Relaxed structures from a DFT study of the reaction O-Ge(OEt)3* + Te(SiMe3)2 → O-Ge(OEt)2(Te(SiMe3))* + SiMe3(OEt) (ligand swap with a co-reactant; following O-H* + Ge(OEt)4 → O-Ge(OEt)3* + EtOH; the grafted Ge is bonded to one O of the surface) on α-cristobalite SiO2(101) with 4.9 single silanols per nm²

They can include metastable forms, forms that only their symmetry keeps from distorting, and reference structures, such as a clean host or a free molecule. Many lattices were held, and may come from another functional. Learned potentials proposed many of the starting structures, and made any amorphous part.

A slab (12 C, 1 Ge, 48 H, 67 O, 34 Si and 1 Te atoms), relaxed in r2SCAN+rVV10 with the first 40 atoms held:
163
Lattice="12.8567 0 0 -2.0524 12.6918 0 0 0 30" pbc="T T F"
H 7.08 2.814 6
H 3.353 5.987 6
H -0.375 9.16 6
H 8.755 12.333 6
H 1.73 0.184 6.474
H 10.859 3.357 6.474
H 7.132 6.53 6.474
H 3.405 9.703 6.474
O 5.86 1.102 7.332
O 2.133 4.275 7.332
O 11.262 7.448 7.332
O 7.535 10.621 7.332
Si 6.589 2.542 7.355
Si 2.862 5.715 7.355
Si -0.866 8.888 7.355
Si 8.264 12.061 7.355
Si 2.254 0.295 7.843
O 9.267 0.518 7.774
Si 11.383 3.467 7.843
O 5.539 3.691 7.774
Si 7.656 6.64 7.843
O 1.812 6.864 7.774
Si 3.929 9.813 7.843
O 10.941 10.037 7.774
O 0 2.816 7.898
O 9.129 5.989 7.898
O 5.402 9.162 7.898
O 1.675 12.335 7.898
Si 5.232 0.017 8.345
O 2.383 1.84 8.29
Si 1.505 3.19 8.345
O 11.512 5.013 8.29
Si 10.634 6.363 8.345
O 7.785 8.186 8.29
Si 6.907 9.536 8.345
O 4.058 11.358 8.29
O 7.806 2.577 8.414
O 4.078 5.75 8.414
O 0.351 8.923 8.414
O 9.481 12.096 8.414
Si 9.11 1.722 8.849
Si 5.378 4.89 8.85
Si 10.774 11.237 8.849
O 10.409 2.68 8.865
O 6.68 5.848 8.867
Si 1.652 8.067 8.858
O 2.955 9.021 8.866
O -0.773 12.186 8.869
O 5.245 0.645 9.83
O 1.539 3.832 9.823
O 10.681 7.012 9.82
O 6.905 10.167 9.834
O 5.193 4.283 10.336
O 10.503 10.663 10.333
O 8.948 1.153 10.353
O 1.474 7.51 10.368
O 0.142 2.124 11.242
O 9.207 5.338 11.194
Si 4.599 0.398 11.288
Si 0.89 3.56 11.269
Si 10.001 6.75 11.251
O 5.473 8.539 11.314
Si 6.274 9.947 11.302
O 1.782 11.664 11.281
O 3.581 1.608 11.625
O -0.157 4.745 11.605
O 8.976 7.947 11.59
O 5.285 11.167 11.671
Si 11.065 10.821 11.842
Si 9.45 1.381 11.877
Si 5.683 4.507 11.862
Si 1.937 7.697 11.912
O -0.323 10.17 11.913
O 10.913 0.759 12.14
O 7.163 3.904 12.112
O 5.797 6.078 12.2
O 3.41 7.083 12.161
O 9.57 2.95 12.251
Si 8.705 4.308 12.343
O -1.645 12.376 12.259
O 5.786 0.457 12.387
Si 12.474 1.084 12.379
O 2.05 3.608 12.395
O 11.148 6.739 12.393
Si 4.962 7.446 12.401
O 2.032 9.248 12.356
O 7.466 9.956 12.397
Si 1.164 10.62 12.368
Si -0.383 5.877 12.743
Si 8.766 9.064 12.746
O 8.389 0.635 12.837
Si 3.366 2.739 12.769
O 4.654 3.726 12.837
O 0.884 6.876 12.836
O 10.057 10.034 12.841
Si 5.068 12.324 12.781
O -0.135 1.759 13.844
O 8.924 5.015 13.803
O 1.141 11.343 13.802
O 5.195 8.004 13.91
H 9.837 4.983 14.128
H 0.77 1.683 14.186
O 3.021 2.072 14.203
O -0.726 5.15 14.165
H 8.712 7.402 14.24
H 6.119 8.14 14.168
O 8.42 8.319 14.157
O 4.885 11.662 14.241
H 6.872 2.565 14.316
H -0.366 4.263 14.289
H 3.663 1.433 14.577
H 1.648 11.01 14.576
H 1.518 8.557 15.154
C 6.974 2.487 15.401
O 5.123 0.873 15.461
H 3.917 9.14 15.525
H 7.764 1.763 15.627
Ge 3.962 12.061 15.687
H 4.897 2.85 15.831
H 7.298 3.46 15.781
H 6.295 9.969 15.755
O 2.721 10.823 15.852
H 6.832 12.398 15.857
C 5.661 2.092 16.029
C 1.937 8.586 16.163
C 3.145 9.485 16.22
H 2.222 7.566 16.434
H 7.878 10.224 16.49
H 2.21 1.752 16.605
C 6.805 10.386 16.627
C 6.508 11.861 16.756
H 1.164 8.93 16.854
O 5.108 12.107 17.015
H 5.746 1.963 17.113
H 3.563 9.525 17.233
H 1.12 0.612 17.401
C 1.589 1.596 17.491
H 0.793 2.35 17.484
H 6.481 9.844 17.519
H 7.031 12.295 17.615
H 4.155 3.496 18.203
H 7.48 1.569 18.641
Te 2.131 12.463 18.977
Si 2.605 1.738 19.052
C 3.51 3.375 19.076
H 2.775 4.188 19.064
H 6.472 2.841 19.354
C 7.062 1.948 19.577
H 5.389 11.394 19.708
H 4.122 3.498 19.973
H 7.893 2.25 20.226
Si 6.061 0.617 20.426
H 0.961 0.669 20.57
C 1.516 1.61 20.566
H 0.794 2.434 20.589
C 5.088 11.804 20.676
H 4.564 11.021 21.23
H 5.993 12.069 21.233
H 2.107 1.651 21.485
H 4.768 2.127 21.931
C 5.41 1.252 22.061
H 4.829 0.484 22.577
H 6.242 1.545 22.711

A slab (12 C, 1 Ge, 48 H, 67 O, 34 Si and 1 Te atoms), relaxed in r2SCAN+rVV10 with the first 40 atoms held:
163
Lattice="12.8567 0 0 -2.0524 12.6918 0 0 0 30" pbc="T T F"
H 7.08 2.814 6
H 3.353 5.987 6
H -0.375 9.16 6
H 8.755 12.333 6
H 1.73 0.184 6.474
H 10.859 3.357 6.474
H 7.132 6.53 6.474
H 3.405 9.703 6.474
O 5.86 1.102 7.332
O 2.133 4.275 7.332
O 11.262 7.448 7.332
O 7.535 10.621 7.332
Si 6.589 2.542 7.355
Si 2.862 5.715 7.355
Si -0.866 8.888 7.355
Si 8.264 12.061 7.355
Si 2.254 0.295 7.843
O 9.267 0.518 7.774
Si 11.383 3.467 7.843
O 5.539 3.691 7.774
Si 7.656 6.64 7.843
O 1.812 6.864 7.774
Si 3.929 9.813 7.843
O 10.941 10.037 7.774
O 0 2.816 7.898
O 9.129 5.989 7.898
O 5.402 9.162 7.898
O 1.675 12.335 7.898
Si 5.232 0.017 8.345
O 2.383 1.84 8.29
Si 1.505 3.19 8.345
O 11.512 5.013 8.29
Si 10.634 6.363 8.345
O 7.785 8.186 8.29
Si 6.907 9.536 8.345
O 4.058 11.358 8.29
O 7.806 2.577 8.414
O 4.078 5.75 8.414
O 0.351 8.923 8.414
O 9.481 12.096 8.414
Si 5.374 4.89 8.847
Si 10.772 11.236 8.846
Si 9.109 1.721 8.854
O 10.409 2.679 8.865
O 6.68 5.843 8.868
Si 1.654 8.068 8.854
O 2.956 9.023 8.865
O -0.774 12.184 8.869
O 5.276 0.649 9.83
O 1.541 3.841 9.818
O 10.692 6.979 9.834
O 6.896 10.174 9.834
O 5.148 4.278 10.325
O 10.481 10.647 10.32
O 8.955 1.161 10.365
O 1.492 7.51 10.362
O 0.153 2.103 11.2
O 9.227 5.3 11.223
O 1.813 11.627 11.205
Si 4.629 0.36 11.28
Si 0.899 3.543 11.261
Si 10.037 6.703 11.277
O 5.554 8.475 11.305
Si 6.306 9.909 11.314
O 3.595 1.551 11.635
O -0.144 4.717 11.632
O 9.013 7.905 11.609
O 5.285 11.081 11.75
Si 5.674 4.458 11.842
O -0.308 10.147 11.835
Si 11.077 10.796 11.815
Si 9.448 1.352 11.898
Si 1.969 7.701 11.9
O 7.155 3.833 12.004
O 10.925 0.753 12.149
O 3.444 7.092 12.147
O 5.808 6.017 12.223
O -1.634 12.352 12.226
Si 12.495 1.066 12.342
O 9.549 2.913 12.324
Si 8.671 4.267 12.342
O 2.052 9.254 12.348
Si 1.17 10.615 12.304
O 5.793 0.385 12.406
O 2.068 3.566 12.376
O 11.184 6.694 12.419
Si 5.005 7.407 12.399
O 7.521 9.936 12.384
Si 8.806 9.033 12.749
O 8.402 0.569 12.845
Si 3.371 2.69 12.765
O 4.666 3.667 12.833
Si -0.328 5.859 12.771
O 0.92 6.884 12.818
O 10.102 10.002 12.84
Si 5.073 12.264 12.837
O 1.093 11.392 13.707
O -0.07 1.745 13.801
O 8.786 5.004 13.797
O 5.231 7.975 13.903
H 0.861 1.728 14.084
O 2.988 2.037 14.198
H 6.606 2.437 14.214
O -0.522 5.169 14.227
H 8.734 7.381 14.249
H 6.144 8.147 14.174
O 8.456 8.303 14.166
H -0.336 4.224 14.282
O 4.891 11.649 14.324
H 9.432 4.625 14.408
H 1.597 11.113 14.509
H 3.587 1.362 14.579
H 3.424 9.162 14.743
H 10.673 2.744 14.893
H 9.312 12.595 14.924
H 0.94 8.82 14.963
H 7.82 11.653 15.006
C 6.808 2.407 15.287
H 7.641 1.719 15.47
H 9.806 10.228 15.539
O 5.023 0.753 15.556
H 7.119 3.41 15.597
C 8.651 12.044 15.605
H 1.844 7.496 15.698
C 2.904 9.357 15.683
C 1.623 8.564 15.777
O 2.578 10.769 15.767
Ge 3.917 11.951 15.771
H 4.771 2.73 15.926
C 10.447 3.032 15.924
C 5.571 1.994 16.048
H 9.38 3.261 16.001
H 11.015 3.937 16.166
C 9.403 10.919 16.283
H 0.29 1.026 16.359
H 3.591 9.105 16.501
O 10.136 0.24 16.576
H 1.108 8.745 16.724
H 8.735 10.361 16.945
H 10.233 11.311 16.876
Si 10.848 1.634 17.101
H 5.787 1.895 17.12
C -0.158 1.438 17.267
H 0.316 2.407 17.456
H 1.4 12.328 17.645
Te 5.247 11.841 17.904
H 0.098 0.775 18.099
H 2.298 9.438 18.458
H 4.037 1.026 18.574
C 1.72 12.66 18.635
H 8.989 2.117 18.655
C 10.073 2.005 18.753
H 10.471 2.933 19.175
Si 3.115 11.62 19.305
H 0.865 12.567 19.315
C 2.604 9.832 19.429
H 10.26 1.199 19.469
H 3.417 9.207 19.809
H 1.753 9.736 20.113
H 6.029 0.6 20.934
C 3.659 12.247 20.981
H 4.488 11.659 21.385
H 2.826 12.177 21.688

A slab (12 C, 1 Ge, 48 H, 67 O, 34 Si and 1 Te atoms), relaxed in r2SCAN+rVV10 with the first 40 atoms held:
163
Lattice="12.8567 0 0 -2.0524 12.6918 0 0 0 30" pbc="T T F"
H 7.08 2.814 6
H 3.353 5.987 6
H -0.375 9.16 6
H 8.755 12.333 6
H 1.73 0.184 6.474
H 10.859 3.357 6.474
H 7.132 6.53 6.474
H 3.405 9.703 6.474
O 5.86 1.102 7.332
O 2.133 4.275 7.332
O 11.262 7.448 7.332
O 7.535 10.621 7.332
Si 6.589 2.542 7.355
Si 2.862 5.715 7.355
Si -0.866 8.888 7.355
Si 8.264 12.061 7.355
Si 2.254 0.295 7.843
O 9.267 0.518 7.774
Si 11.383 3.467 7.843
O 5.539 3.691 7.774
Si 7.656 6.64 7.843
O 1.812 6.864 7.774
Si 3.929 9.813 7.843
O 10.941 10.037 7.774
O 0 2.816 7.898
O 9.129 5.989 7.898
O 5.402 9.162 7.898
O 1.675 12.335 7.898
Si 5.232 0.017 8.345
O 2.383 1.84 8.29
Si 1.505 3.19 8.345
O 11.512 5.013 8.29
Si 10.634 6.363 8.345
O 7.785 8.186 8.29
Si 6.907 9.536 8.345
O 4.058 11.358 8.29
O 7.806 2.577 8.414
O 4.078 5.75 8.414
O 0.351 8.923 8.414
O 9.481 12.096 8.414
Si 9.109 1.72 8.846
Si 10.777 11.239 8.848
O 10.407 2.681 8.864
Si 5.379 4.891 8.85
O 6.679 5.85 8.865
Si 1.652 8.065 8.856
O 2.954 9.021 8.866
O -0.773 12.189 8.867
O 5.24 0.651 9.829
O 1.558 3.837 9.819
O 10.646 7.009 9.828
O 6.903 10.173 9.828
O 8.953 1.125 10.34
O 5.199 4.288 10.338
O 10.534 10.668 10.338
O 1.468 7.492 10.358
O 0.102 2.163 11.212
Si 4.589 0.422 11.287
Si 0.882 3.583 11.254
O 9.163 5.388 11.251
Si 9.984 6.781 11.28
O 5.46 8.559 11.318
Si 6.255 9.968 11.289
O 1.762 11.693 11.289
O 3.576 1.636 11.621
O -0.148 4.789 11.562
O 8.994 8.001 11.647
O 5.264 11.197 11.629
Si 11.081 10.867 11.847
Si 9.445 1.384 11.86
Si 5.68 4.525 11.866
Si 1.938 7.692 11.897
O -0.318 10.203 11.98
O 7.148 3.905 12.135
O 10.907 0.763 12.151
O 9.569 2.96 12.18
O 5.802 6.098 12.193
O 3.408 7.078 12.151
O -1.623 12.431 12.227
O 2.048 9.253 12.298
O 5.773 0.48 12.39
Si 12.465 1.12 12.357
O 2.02 3.602 12.404
Si 8.693 4.304 12.365
O 11.152 6.754 12.404
Si 4.956 7.458 12.404
O 7.443 10.003 12.385
Si 1.194 10.626 12.377
Si -0.379 5.887 12.732
O 8.376 0.654 12.824
Si 3.356 2.759 12.773
O 4.627 3.764 12.833
O 0.884 6.893 12.838
Si 8.758 9.151 12.765
O 10.05 10.118 12.847
Si 5.057 12.34 12.757
O -0.127 1.809 13.818
O 1.26 11.32 13.827
O 8.933 4.907 13.859
O 5.164 8.021 13.913
H 0.792 1.764 14.128
H 9.858 4.914 14.144
O -0.7 5.107 14.13
O 3.026 2.088 14.211
H -0.36 4.205 14.208
H 6.08 8.174 14.186
O 8.383 8.516 14.219
O 4.886 11.642 14.203
H 6.534 2.779 14.387
H 3.671 1.467 14.605
H 9.002 7.888 14.607
H 1.742 10.932 14.592
H 2.45 8.402 14.732
H 9.192 0.083 15.177
H 11.129 8.507 15.242
H -0.834 11.163 15.153
H 10.785 12.417 15.287
H 7.69 1.943 15.443
C 6.824 2.611 15.425
O 5.142 0.838 15.575
H 10.429 6.893 15.574
H 10.371 10.738 15.627
C -1.7 11.489 15.736
Ge 4.021 12.041 15.676
H 7.135 3.57 15.85
C 2.337 8.442 15.816
H -0.737 7.199 15.896
C 11.129 7.66 15.936
O 2.797 10.795 15.912
H 1.296 8.654 16.073
H 4.277 9.317 16.094
H 8.443 12.089 16.147
C 5.67 2.034 16.208
H 4.825 2.728 16.233
H 2.599 7.46 16.221
H 6.431 10.617 16.212
C 7.44 12.52 16.196
C 3.239 9.497 16.399
H 9.544 0.741 16.794
C 6.482 11.531 16.817
O 5.164 12.097 16.994
H 1.093 12.555 17.002
H 2.034 1.238 17.078
H 8.889 9.778 17.062
H 5.955 1.801 17.239
H 8.232 8.168 17.356
H 3.184 9.518 17.491
Si -1.214 11.817 17.508
C 2.3 0.285 17.551
Si 10.677 8.149 17.688
C 8.965 8.902 17.711
H 6.805 11.246 17.823
H 11.946 0.799 18.017
H 10.002 5.876 18.367
H 9.364 11.879 18.527
C 10.224 12.553 18.479
H 2.623 0.495 18.574
H 8.682 9.2 18.724
Te -0.453 9.698 18.661
H 11.696 6.167 18.792
C 10.702 6.622 18.763
H 12.587 0.077 19.504
H 10.407 6.853 19.79

A slab (12 C, 1 Ge, 48 H, 67 O, 34 Si and 1 Te atoms), relaxed in r2SCAN+rVV10 with the first 40 atoms held:
163
Lattice="12.8567 0 0 -2.0524 12.6918 0 0 0 30" pbc="T T F"
H 7.08 2.814 6
H 3.353 5.987 6
H -0.375 9.16 6
H 8.755 12.333 6
H 1.73 0.184 6.474
H 10.859 3.357 6.474
H 7.132 6.53 6.474
H 3.405 9.703 6.474
O 5.86 1.102 7.332
O 2.133 4.275 7.332
O 11.262 7.448 7.332
O 7.535 10.621 7.332
Si 6.589 2.542 7.355
Si 2.862 5.715 7.355
Si -0.866 8.888 7.355
Si 8.264 12.061 7.355
Si 2.254 0.295 7.843
O 9.267 0.518 7.774
Si 11.383 3.467 7.843
O 5.539 3.691 7.774
Si 7.656 6.64 7.843
O 1.812 6.864 7.774
Si 3.929 9.813 7.843
O 10.941 10.037 7.774
O 0 2.816 7.898
O 9.129 5.989 7.898
O 5.402 9.162 7.898
O 1.675 12.335 7.898
Si 5.232 0.017 8.345
O 2.383 1.84 8.29
Si 1.505 3.19 8.345
O 11.512 5.013 8.29
Si 10.634 6.363 8.345
O 7.785 8.186 8.29
Si 6.907 9.536 8.345
O 4.058 11.358 8.29
O 7.806 2.577 8.414
O 4.078 5.75 8.414
O 0.351 8.923 8.414
O 9.481 12.096 8.414
Si 9.109 1.721 8.849
Si 5.379 4.891 8.85
Si 10.776 11.238 8.848
O 10.408 2.679 8.864
O 6.679 5.849 8.864
Si 1.651 8.065 8.857
O 2.954 9.021 8.866
O -0.773 12.189 8.868
O 5.233 0.648 9.829
O 1.554 3.838 9.817
O 10.666 7.013 9.822
O 6.898 10.169 9.833
O 5.198 4.29 10.339
O 10.524 10.664 10.334
O 8.952 1.147 10.352
O 1.467 7.495 10.36
O 0.118 2.156 11.224
O 9.171 5.371 11.21
Si 4.586 0.43 11.29
Si 0.881 3.586 11.253
Si 9.986 6.77 11.258
O 5.441 8.571 11.323
Si 6.256 9.97 11.3
O 1.761 11.701 11.315
O 3.574 1.648 11.616
O -0.158 4.786 11.553
O 8.978 7.98 11.604
O 5.281 11.208 11.652
Si 11.067 10.85 11.846
Si 9.447 1.401 11.874
Si 5.675 4.533 11.866
Si 1.927 7.694 11.902
O -0.326 10.198 11.968
O 7.148 3.922 12.139
O 10.908 0.78 12.155
O 9.566 2.974 12.218
O 5.794 6.107 12.188
O 3.398 7.082 12.162
O -1.64 12.412 12.235
O 2.036 9.255 12.306
O 5.781 0.502 12.38
Si 12.47 1.114 12.367
O 2.024 3.627 12.395
Si 8.693 4.324 12.354
O 11.137 6.746 12.399
Si 4.945 7.466 12.406
O 7.445 9.977 12.399
Si 1.178 10.627 12.389
Si -0.391 5.88 12.726
O 8.382 0.669 12.84
Si 3.35 2.77 12.768
O 4.628 3.768 12.836
O 0.869 6.889 12.835
Si 8.756 9.103 12.751
O 10.04 10.081 12.835
Si 5.059 12.361 12.766
O -0.117 1.794 13.83
O 8.935 4.996 13.825
O 1.217 11.308 13.846
O 5.163 8.022 13.916
H 0.8 1.738 14.146
H 9.855 4.962 14.129
O -0.721 5.089 14.116
O 3.001 2.096 14.198
H -0.377 4.189 14.195
H 6.082 8.166 14.186
O 8.418 8.39 14.179
O 4.865 11.691 14.221
H 8.799 7.517 14.332
H 6.545 2.776 14.401
H 3.645 1.475 14.6
H 1.697 10.926 14.615
H 2.504 8.446 14.684
H -1.06 11.119 15.057
H 10.379 12.165 15.239
H 11.232 8.476 15.39
O 5.065 0.859 15.542
H 7.631 1.927 15.518
C 6.777 2.61 15.455
H 6.557 10.341 15.561
H 10.281 10.461 15.692
C 10.934 11.336 15.695
Ge 3.969 12.074 15.68
H 10.706 6.831 15.802
H -0.438 7.229 15.809
C 2.405 8.443 15.77
H 8.819 0.111 15.905
H 7.085 3.564 15.892
O 2.78 10.807 15.931
C 11.427 7.623 16.045
H 1.361 8.608 16.044
H 2.712 7.458 16.134
H 4.313 9.38 16.072
C 5.575 2.058 16.183
H 4.741 2.765 16.153
H 8.093 10.76 16.313
C 3.27 9.511 16.38
C 7.011 10.743 16.47
H 2.77 0.26 16.688
C 6.516 12.142 16.745
H 1.436 1.42 16.816
O 5.099 12.174 17.008
H 5.804 1.837 17.23
C 1.904 0.549 17.29
H 6.789 10.077 17.308
Si -1.371 11.834 17.405
H 3.213 9.504 17.472
H 9.081 9.198 17.596
H 6.98 12.554 17.645
H 11.539 0.488 17.93
Si 11.257 8.037 17.862
H 8.855 7.506 18.038
C 9.463 8.398 18.234
H 2.262 0.856 18.276
C 10.007 12.352 18.429
H 11.287 5.687 18.616
Te -0.135 9.964 18.567
H 9.296 11.532 18.562
H 0.055 6.381 18.697
C -1.003 6.587 18.879
H 9.316 8.692 19.276
H 12.365 0 19.421
H 11.724 6.768 19.949

A slab (12 C, 1 Ge, 48 H, 67 O, 34 Si and 1 Te atoms), relaxed in r2SCAN+rVV10 with the first 40 atoms held:
163
Lattice="12.8567 0 0 -2.0524 12.6918 0 0 0 30" pbc="T T F"
H 7.08 2.814 6
H 3.353 5.987 6
H -0.375 9.16 6
H 8.755 12.333 6
H 1.73 0.184 6.474
H 10.859 3.357 6.474
H 7.132 6.53 6.474
H 3.405 9.703 6.474
O 5.86 1.102 7.332
O 2.133 4.275 7.332
O 11.262 7.448 7.332
O 7.535 10.621 7.332
Si 6.589 2.542 7.355
Si 2.862 5.715 7.355
Si -0.866 8.888 7.355
Si 8.264 12.061 7.355
Si 2.254 0.295 7.843
O 9.267 0.518 7.774
Si 11.383 3.467 7.843
O 5.539 3.691 7.774
Si 7.656 6.64 7.843
O 1.812 6.864 7.774
Si 3.929 9.813 7.843
O 10.941 10.037 7.774
O 0 2.816 7.898
O 9.129 5.989 7.898
O 5.402 9.162 7.898
O 1.675 12.335 7.898
Si 5.232 0.017 8.345
O 2.383 1.84 8.29
Si 1.505 3.19 8.345
O 11.512 5.013 8.29
Si 10.634 6.363 8.345
O 7.785 8.186 8.29
Si 6.907 9.536 8.345
O 4.058 11.358 8.29
O 7.806 2.577 8.414
O 4.078 5.75 8.414
O 0.351 8.923 8.414
O 9.481 12.096 8.414
Si 9.109 1.721 8.847
Si 10.777 11.239 8.848
O 10.408 2.68 8.864
Si 5.379 4.89 8.852
O 6.679 5.85 8.864
Si 1.652 8.065 8.858
O 2.954 9.021 8.866
O -0.773 12.189 8.867
O 5.228 0.642 9.832
O 1.56 3.847 9.812
O 10.649 7.01 9.825
O 6.9 10.173 9.83
O 8.953 1.134 10.344
O 5.206 4.286 10.341
O 10.535 10.671 10.339
O 1.47 7.501 10.363
O 0.116 2.159 11.199
Si 0.879 3.588 11.242
O 9.146 5.393 11.242
Si 4.592 0.429 11.299
Si 9.981 6.78 11.272
O 5.451 8.573 11.323
Si 6.257 9.976 11.295
O 1.773 11.697 11.342
O -0.163 4.784 11.545
O 3.576 1.644 11.626
O 8.995 8.004 11.633
O 5.279 11.213 11.644
Si 11.078 10.87 11.85
Si 9.453 1.4 11.861
Si 5.678 4.528 11.871
Si 1.934 7.689 11.906
O -0.321 10.208 11.988
O 10.914 0.78 12.146
O 9.574 2.977 12.179
O 7.144 3.907 12.16
O 5.802 6.104 12.185
O 3.408 7.082 12.158
O -1.624 12.433 12.232
O 2.035 9.246 12.33
O 5.793 0.509 12.381
Si 12.474 1.129 12.353
O 2.018 3.625 12.388
Si 8.689 4.314 12.366
O 11.146 6.743 12.396
Si 4.956 7.464 12.405
O 7.446 10 12.392
Si 1.186 10.621 12.412
Si -0.386 5.873 12.724
O 8.391 0.676 12.838
Si 3.343 2.773 12.769
O 4.619 3.774 12.837
O 0.881 6.873 12.835
Si 8.759 9.142 12.761
O 10.044 10.12 12.845
Si 5.07 12.365 12.761
O -0.118 1.832 13.806
O 8.942 4.932 13.854
O 5.174 8.02 13.915
O 1.226 11.291 13.876
H 0.8 1.78 14.125
H 9.867 4.912 14.142
O -0.713 5.079 14.114
O 2.985 2.111 14.203
H -0.384 4.171 14.177
H 6.091 8.168 14.187
O 8.394 8.477 14.205
O 4.888 11.69 14.216
H 8.919 7.724 14.498
H 3.63 1.499 14.616
H 1.711 10.91 14.638
H 2.579 8.445 14.814
H 11.214 8.877 14.988
H -1.066 11.367 15.048
H 5.509 2.886 15.072
H 11.017 7.117 15.129
H -0.241 7.83 15.235
H 10.399 12.432 15.311
O 5.12 0.911 15.443
C -1.288 7.986 15.508
H 6.723 10.501 15.631
H 10.254 10.7 15.62
C 10.93 11.554 15.698
Ge 3.993 12.12 15.665
H 8.774 0.301 15.801
H 6.876 2.018 15.775
C 5.788 2.147 15.827
C 2.555 8.456 15.906
O 2.829 10.845 15.975
H 4.428 9.487 16.1
H 2.947 7.499 16.26
H 1.525 8.565 16.252
H 8.223 11.092 16.345
C 3.391 9.583 16.444
C 7.146 11.002 16.505
C 6.542 12.373 16.689
H 2.826 0.268 16.819
H 1.548 1.48 17.013
O 5.131 12.298 16.979
C 5.354 2.567 17.208
H 4.27 2.698 17.241
H 9.053 9.058 17.222
H 8.966 7.296 17.313
C 1.969 0.558 17.432
Si 11.319 8.044 17.36
H 6.974 10.384 17.39
Si -1.374 11.899 17.444
H 5.825 3.516 17.478
H 3.379 9.609 17.538
H 9.035 0.191 17.551
H 11.511 5.605 17.664
C 9.487 8.179 17.705
H 5.64 1.816 17.948
H 0.224 6.382 17.896
H 11.575 0.585 18.049
C -0.845 6.475 18.103
H 2.334 0.782 18.439
Te -0.251 9.893 18.489
C 10.02 12.408 18.496
H 9.288 11.601 18.583
H 9.283 8.243 18.777
H -0.986 6.44 19.186
H 10.337 12.679 19.506

A slab (12 C, 1 Ge, 48 H, 67 O, 34 Si and 1 Te atoms), relaxed in r2SCAN+rVV10 with the first 40 atoms held:
163
Lattice="12.8567 0 0 -2.0524 12.6918 0 0 0 30" pbc="T T F"
H 7.08 2.814 6
H 3.353 5.987 6
H -0.375 9.16 6
H 8.755 12.333 6
H 1.73 0.184 6.474
H 10.859 3.357 6.474
H 7.132 6.53 6.474
H 3.405 9.703 6.474
O 5.86 1.102 7.332
O 2.133 4.275 7.332
O 11.262 7.448 7.332
O 7.535 10.621 7.332
Si 6.589 2.542 7.355
Si 2.862 5.715 7.355
Si -0.866 8.888 7.355
Si 8.264 12.061 7.355
Si 2.254 0.294 7.843
O 9.266 0.518 7.774
Si 11.383 3.467 7.843
O 5.539 3.691 7.774
Si 7.656 6.64 7.843
O 1.812 6.864 7.774
Si 3.929 9.813 7.843
O 10.942 10.037 7.774
O 0 2.816 7.898
O 9.129 5.989 7.898
O 5.402 9.162 7.898
O 1.675 12.335 7.898
Si 5.232 0.017 8.345
O 2.383 1.84 8.29
Si 1.505 3.19 8.345
O 11.512 5.013 8.29
Si 10.634 6.363 8.345
O 7.785 8.186 8.29
Si 6.907 9.536 8.345
O 4.058 11.358 8.29
O 7.806 2.577 8.414
O 4.078 5.75 8.414
O 0.351 8.923 8.414
O 9.48 12.096 8.414
Si 9.11 1.721 8.85
Si 5.379 4.892 8.85
Si 10.776 11.238 8.848
O 10.409 2.68 8.865
O 6.68 5.85 8.866
Si 1.652 8.066 8.855
O 2.955 9.021 8.867
O -0.774 12.189 8.869
O 5.24 0.644 9.832
O 1.538 3.835 9.823
O 10.675 7.02 9.816
O 6.903 10.167 9.834
O 5.197 4.292 10.339
O 10.521 10.656 10.331
O 8.956 1.146 10.352
O 1.468 7.495 10.357
O 0.13 2.145 11.247
O 9.196 5.36 11.198
Si 9.991 6.769 11.248
Si 4.592 0.419 11.292
Si 0.886 3.578 11.271
O 5.449 8.559 11.318
Si 6.262 9.959 11.3
O 1.758 11.695 11.305
O 3.585 1.638 11.624
O -0.154 4.771 11.607
O 8.971 7.971 11.584
O 5.281 11.192 11.655
Si 11.068 10.832 11.843
Si 9.453 1.391 11.875
Si 5.686 4.529 11.864
Si 1.936 7.697 11.896
O -0.324 10.178 11.956
O 7.162 3.921 12.122
O 10.912 0.768 12.159
O 9.571 2.963 12.227
O 5.803 6.101 12.197
O 3.403 7.075 12.153
O -1.638 12.391 12.238
Si 8.706 4.319 12.345
O 2.048 9.257 12.303
O 5.781 0.478 12.391
Si 12.476 1.095 12.38
O 2.043 3.619 12.401
O 11.142 6.765 12.385
Si 4.949 7.459 12.404
O 7.447 9.966 12.403
Si 1.175 10.62 12.379
Si -0.391 5.904 12.741
Si 8.755 9.082 12.744
O 8.386 0.654 12.836
Si 3.369 2.764 12.774
O 4.649 3.758 12.838
O 0.878 6.901 12.833
O 10.038 10.064 12.832
Si 5.065 12.344 12.771
O 8.938 5.009 13.809
O 1.204 11.302 13.836
O -0.111 1.748 13.851
O 5.157 8.019 13.915
H 0.817 1.737 14.137
H 9.855 4.982 14.126
O 3.028 2.1 14.211
O -0.757 5.194 14.164
H 6.075 8.155 14.188
O 8.42 8.343 14.159
O 4.884 11.67 14.226
H 6.604 2.618 14.3
H 8.751 7.443 14.269
H -0.332 4.351 14.36
H 3.66 1.472 14.614
H 1.703 10.928 14.596
H 2.251 8.431 14.742
C 6.881 2.493 15.348
H 10.505 10.715 15.346
H 7.711 1.781 15.406
H -0.757 9.971 15.443
O 5.105 0.821 15.609
H 6.516 10.132 15.571
H 7.245 3.455 15.72
Ge 3.993 12.022 15.696
C 2.249 8.436 15.833
O 2.766 10.782 15.915
H 6.848 12.567 15.934
H 4.219 9.271 15.982
C -1.65 10.217 16.025
H 1.047 0.663 16.081
H 4.89 2.766 16.135
C 5.696 2.027 16.159
H 2.55 7.442 16.175
H 1.237 8.633 16.196
H 0.579 12.589 16.292
H 10.742 9.284 16.356
C 3.21 9.468 16.358
H 8.049 10.424 16.39
C 6.963 10.492 16.501
C 1.706 0.168 16.804
C 6.551 11.92 16.77
O 5.135 12.042 17.02
H 5.969 1.846 17.204
H 6.657 9.838 17.322
Si -1.243 11.355 17.446
H 3.225 9.48 17.453
H 1.939 0.893 17.587
H 9.44 12.504 17.602
H 7.027 12.302 17.678
H 4.141 0.43 18.26
C 10.036 11.899 18.295
H 9.435 11.041 18.607
H 3.327 12.068 18.948
Te 0.16 10.004 19.054
C 4.569 0.068 19.198
H 10.241 12.504 19.182
H 5.008 0.923 19.727
H 1.503 0.973 19.962
Si 1.227 11.935 20.27
C 1.993 0.491 20.811
H 1.221 0.017 21.423
H 2.469 1.277 21.41
H 2.783 10.427 21.486
C 2.043 11.179 21.772
H 2.559 11.955 22.349
H 1.311 10.699 22.427
